Computed values

| formula | system | functional | remark | b(⁹¹Zr) (axial hf coupling, A∥ = a + 2b) [MHz] |
|---|---|---|---|---|
| m-ZrO<sub>2</sub> | Ga<sub>Zr</sub>–Ga<sub>Zr</sub> pair, charge -1, spin 1/2, about C1 symmetry, nucleus: Zr with 7 O at 2.03 to 2.29 Å, 2.2 Å from the atom with the most spin | PBEsol on HSE06 geometries | this charge is never the stable one; the isotropic part lacks core polarization | -1.33 |